Calculated properties

Within r2SCAN, an In atom (bonded to 7 O; to 6 O without the defect; 2.59 Å from the defect) at interstitial H (charge -1; as a hydroxyl; nearest metals In at 2.6 Å, In at 2.7 Å, In at 2.7 Å, In at 2.9 Å and In at 2.9 Å) in amorphous In2O3 (remark: not checked against measurements; a learned potential made the glass; metals trap two of the electrons, and in HSE06 such forms are almost never as stable as charge +1; includes a lasting rearrangement of the glass; without the cell's charged background, about 0.2 eV higher per unit of positive charge; with the core hole its sign may differ) is found to have an In 1s binding energy shift in the initial-state approximation, relative to the In mean in the pristine film of -0.01 eV and a defect-induced initial-state shift in the In 1s binding energy of the same atom of 0.06 eV.

an intermediate of the gas-phase reaction Mo(N(CH3)2)4 + Si(NH2)4 → Mo(N(CH3)2)3(NH2) + Si(NH2)3(N(CH3)2) (singlet, with both the old and the new bonds; second reactant: a molecular model of an amino group; surface modeled: silicon nitride) was studied in ωB97X-D3(BJ) (remark: spin-contaminated), where its entropy difference ΔS vs. free reactants (298 K, 1 bar) equals -215.2 J/(mol K), its length of the extra molybdenum-nitrogen bond connecting the two reaction partners equals 2.38 Å, its Mo–N Mayer BO (additional inter-reactant bond) equals 0.34, its Hirshfeld partial charge summed over the first reactant's atoms equals 0.00 e and its magnitude of the fragment spin population of reactant 1 equals 0.01.

a •N≡Al2Ga dangling bond with an added F, near the interface of SiO₂ on polar-face Al₀.₂₅Ga₀.₇₅N (1.0 Å into the Al0.25Ga0.75N from interface 2, the N face, (000-1), of Al0.25Ga0.75N against SiO2) was studied in r2SCAN (remark: one site in one model; a lower structure may be missing; the passivant doesn't stay bonded at the defect; the defect moves or rebonds away from this site; the same calculation in HSE06 missed its lab check), where its energy of the 0/-1 transition level relative to the valence-band edge of Al₀.₂₅Ga₀.₇₅N equals 1.15 eV and its energy of the -1/-2 transition level relative to the valence-band edge of Al₀.₂₅Ga₀.₇₅N equals 1.78 eV.

Within PBEsol on r²SCAN geometries, the F recoil in AlF₃ (aluminum fluoride) (α-AlF3 structure, bonded to 2 Al, 176-atom cell at 0 K, kicked along [0.7 0.3 -1 0.95], 28° from pointing at a bonded neighbour, on a line that passes 0.8 Å from the F atom 5.0 Å ahead, one trajectory after a recoil of 42.8 eV) (remark: not checked against measurements) is found to have an excess energy of the relaxed damaged cell over the undamaged cell of 5.35 eV.

gaseous SiBr(NMe2)2 (name: bromobis(dimethylamido)silicon) was studied in G0W0@ωB97X-D3(BJ)//ωB97X-D3(BJ) (remark: not checked against measurements), where its binding energy of the occupied level numbered 1 from the HOMO, degenerate sets counted once equals 7.5 eV, its binding energy of the occupied level numbered 2 from the HOMO, degenerate sets counted once equals 8.8 eV, its binding energy of the occupied level numbered 3 from the HOMO, degenerate sets counted once equals 9.1 eV, its binding energy of the occupied level numbered 4 from the HOMO, degenerate sets counted once equals 9.7 eV, its binding energy of the occupied level numbered 5 from the HOMO, degenerate sets counted once equals 10.5 eV and its binding energy of the occupied level numbered 6 from the HOMO, degenerate sets counted once equals 10.6 eV.

An O atom (bonded to 2 In and 1 Ga; 3.18 Å from the defect) at interstitial H (charge -1; as a hydroxyl; nearest metals Ga at 2.6 Å, Ga at 2.7 Å, In at 2.7 Å, In at 2.8 Å and In at 3.2 Å) in amorphous 3:1:1 indium-gallium-zinc oxide was studied in LAK on r²SCAN geometries (remark: such values missed their lab check; a learned potential made the glass; metals trap two of the electrons, and in HSE06 such forms are almost never as stable as charge +1), where its nuclear quadrupole coupling constant C_Q of ¹⁷O equals 5.04 MHz.

Within RPBE//r²SCAN+rVV10, the reaction Sr* + 2 F* + 2 Zn(C2H5)2(g) → Sr vacancy + Sr(C2H5)2(g) + 2 ZnF(C2H5)(g) at a top Sr atom (originally bonded to 7 F) on SrF2(111) (1.29 nm² cell) (remark: r2SCAN+rVV10 missed its lab check on which materials etch) is found to have an overall reaction energy per atom removed of 8.25 eV.

Within PBE0-D3(BJ)//ωB97X-D3(BJ), the product-complex minimum on the gas-phase potential energy surface for the protolysis RhF₆ + HCOOH → Rh(HCOO)F₅ + HF (quartet) (remark: not checked against measurements) is found to have an enthalpy relative to the separated reactants at 298 K of -93.2 kJ/mol.

Within binary-encounter-Bethe (BEB) theory on G0W0 levels//ωB97X-D3(BJ), gaseous Co(NH2)(cod) (name: amido(1,5-cyclooctadiene)cobalt) (remark: not checked against measurements) is found to have an electron-impact TICS at 8 eV of 0.243 Å², an electron-impact TICS at 10 eV of 1.05 Å², an electron-impact TICS at 12 eV of 2.29 Å², an electron-impact TICS at 15 eV of 5.21 Å², an electron-impact TICS at 20 eV of 11.1 Å² and an electron-impact TICS at 30 eV of 19.7 Å².

Within r2SCAN, C on Si's site next to interstitial H in zinc-blende SiGe [F-43m] (an ordered alloy, net spin 0 μB at charge +1 and 1 μB at charge 0) (remark: the same atoms are lower as another defect; one charge would lose its carrier to a band; such values missed their lab check) is found to have a Franck–Condon relaxation energy in charge state +1 after a vertical transition from charge state 0 of 0.09 eV, a Huang–Rhys factor S for relaxation in charge state +1 from the geometry of charge state 0 of 4.8, an effective mode energy in charge state +1, one-dimensional +1/0 configuration coordinate of 19 meV, a Franck–Condon relaxation energy in charge state 0 after a vertical transition from charge state +1 of 0.08 eV, a Huang–Rhys factor S for relaxation in charge state 0 from the geometry of charge state +1 of 4.5 and an effective mode energy in charge state 0, one-dimensional +1/0 configuration coordinate of 18 meV.

A Li_Ga center in monoclinic gallium oxide (charge 0, spin 1, on the Ga site with 4 O at a mean 1.84 Å, about C1 symmetry, nucleus: Ga with 6 O at 1.92 to 2.08 Å, 4.41 Å from the atom with the most spin) was studied in DD-PBE0 on HSE06 geometries (remark: the isotropic part lacks core polarization), where its ⁶⁹Ga isotropic hyperfine coupling equals -27.7 MHz and its dipolar hyperfine coupling T(⁶⁹Ga) (A∥ = A_iso + 2T) equals 0.26 MHz.

Within HSE06, a Pb_Zn center in wurtzite zinc oxide [P6₃mc, no. 186] (in its lowest form at each charge) (remark: not checked against measurements) is found to have a lowest principal value of the elastic dipole tensor for q = +2, EF = E_VBM (positive = expansive) of 11.0 eV, a second-largest principal value of the elastic dipole tensor Pij at q = +2 with the Fermi level at the valence band edge (positive sign for expansion) of 15.3 eV and a most positive principal value of the elastic dipole tensor for charge state +2, Fermi level pinned at the VBM (positive for an expansive defect) of 15.3 eV.

Within DD-RSH-CAM, a P_Se center in Zn₄SeS₃ [P4̄3m, no. 215] (an ordered alloy) (remark: this method missed its lab check on levels) is found to have a no-phonon line energy for electron trapping by the defect in charge state 0 of 2.59 eV, a relaxation energy E_rel (electron capture, initial charge 0) of 0.52 eV, an average phonon energy for electron capture in charge state 0 of 28 meV, a lower-bound Huang-Rhys factor for capture of an electron by the defect with charge 0 of 18.5, a classical barrier height Eb for radiationless electron capture at defect charge 0 of 2.04 eV and a photoluminescence peak energy for radiative recombination of a conduction-band electron with the defect in charge state 0 of 2.07 eV.

the gas-phase ligand exchange SiH(OCH3)3 + BH3 → SiH2(OCH3)2 + BH2OCH3 was studied in ωB97X-D3(BJ), where its distance between the newly bonded Si and H atoms in the first product equals 1.48 Å, its Mayer bond order of the new Si-H bond in the first product equals 0.95, its partial atomic charge (Hirshfeld) on Si in product 1 equals 0.44 e, its distance between the newly bonded B and O atoms in the second product equals 1.34 Å, its Mayer bond order (MBO) of the newly formed B–O bond in the second product equals 1.38 and its Hirshfeld partial charge q(B) in the second product equals 0.19 e.

Within PBEsol with a finer k-mesh on r²SCAN+rVV10 geometries, a metal-ferroelectric-metal stack of (001)-oriented P4mm PbZr₀.₅Ti₀.₅O₃ and Ir(001) electrodes at zero bias (16 cation planes thick, ending in (Zr,Ti)O2 below and PbO above, ordered alloy, fcc Ir strained to fit the film, abrupt single-domain model, at the bottom electrode) (remark: the same calculation in r2SCAN+rVV10 missed its lab check; a band edge is near the Fermi level in r2SCAN+rVV10, so carriers may spill into the film; includes any change in the interface's bonding) is found to have a ΔΦB for electrons (P away from electrode − P toward electrode) of 0.88 eV.

Within r²SCAN+rVV10, the reaction H(g) → H(surface) on H-covered rutile SnO₂(110) at 6.2 H/nm², starting from the bare surface (1.29 nm² cell) (remark: not checked against measurements; a rebuilt layer, which a real surface needn't reach; electrons probably enter the slab's conduction band, so it's sensitive to the cell and method; sensitive to the slab's thickness) is found to have an average reaction energy from zero to this coverage of -3.01 eV.